Calculated properties

rhombohedral Na8HfO6(0001) surface (space group R-3, #148); r2SCAN; surface energy σ 0.37 J/m²
ScMoGaGe3 (space group C2), (10-1) surface; r2SCAN; surface energy σ 1.27 J/m²